Simulation summary

compound, symmetry, functional, result
C9H10ClF2NPd, "P-1, triclinic", r²SCAN+rVV10, hole mass (at 24° from a) 9.8 m_e; hole mass (at 20° from [11−1]) 37 m_e
SrMgGe, "P-62m, hexagonal", r2SCAN, colour CIELAB (L*) 80; colour CIELAB (a*) 1; colour CIELAB (b*) 4; colour CIELAB (C*) 4
La2PuO6, "Immm, orthorhombic", r²SCAN+U, calculated least direct gap 0.85 eV; calculated band gap with spin-orbit coupling 0.61 eV
MgPdPtCu, "Pmmm, orthorhombic", r2SCAN, "electrons per atom (filled shells, Pd 4d) 9.5; band centre from the Fermi level (filled shells, Pd 4d) -2.81 eV; electrons per atom (filled shells, Pt 5d) 9.3; band centre from the Fermi level (filled shells, Pt 5d) -2.89 eV; electrons per atom (filled shells, Cu 3d) 9.8; band centre from the Fermi level (filled shells, Cu 3d) -2.24 eV"
Zr6CuSe2, P-62m, r2SCAN, volume 19.7 Å³ per atom
Y2MnSe4, Fd-3m, r²SCAN+rVV10, "electrons per atom (filled shells, Y 4d) 1.8; electrons per atom (filled shells, Mn 3d) 5.3; band centre from the valence band top (filled shells, Mn 3d) -2.71 eV; electrons per atom (filled shells, Se 4p) 4.8; band centre from the valence band top (filled shells, Se 4p) -2.00 eV"
Cu4PdS4, I-42m, r2SCAN, reflectance (450 nm) 26 %; reflectance (550 nm) 30 %; reflectance (633 nm) 60 %; reflectance (650 nm) 61 %
La4SnSb2Te, I-4m2, r²SCAN+rVV10, elastic constant (C11) 137 GPa; elastic constant (C12) 14.7 GPa; elastic constant (C13) 14.6 GPa; elastic constant (C33) 140 GPa; elastic constant (C44) 19.8 GPa; elastic constant (C66) 18.0 GPa
YCo4Si, "P-6m2, hexagonal", r2SCAN, states at the Fermi level per eV per atom of its element (Y 4d) 0.28; states at the Fermi level per eV per atom of its element (Co 3d) 0.63; states at the Fermi level per eV per atom of its element (Si 3p) 0.34
TeSe, "Fm-3m, cubic", r²SCAN+rVV10, formation energy 0.11 eV per atom
BaAu2SbAs, "P2_1/m, monoclinic", r²SCAN+rVV10, absorption of a small sphere in water (400 to 700 nm) 16 μm²/μm³; absorption of a small sphere in water (700 to 1350 nm) 9.5 μm²/μm³
C14H16Cl2N2O6, "P-1, triclinic", r2SCAN, r2SCAN gap without the coupling 1.64 eV
Ni3Pt4Si, "I4/mmm, tetragonal", r2SCAN, formation energy -0.29 eV per atom
LiCrSnS4, Imma, r2SCAN, energy above hull 0.0 meV/atom; cohesive energy 3.86 eV/atom; density 3.67 g/cm³; formation energy with spin-orbit coupling -0.979 eV/atom
NaSr3CoO6, "R-3c, rhombohedral", r²SCAN+U shifted to the HSE06 gap, calculated onset above band gap 0.05 eV; onset of direct absorption at 10 per μm 2.27 eV; direct absorption at 589 nm 0.00 per μm; efficiency of an ideal solar cell 0.5 μm thick by direct absorption 18.4 %
Li2FeGeO4, "Pmn2_1, orthorhombic", r²SCAN+U, electron mass (along c) 0.44 m_e; electron mass (along b) 0.48 m_e; electron mass (along a) 0.52 m_e